Calculated properties

* Zn4TeSe3 [R-3m]: sX-LDA (remark: doubtful: it includes the strain energy of another functional's geometry) energy relative to the composition-weighted average of ZnTe and ZnSe in their R-3m forms 4.732 meV per atom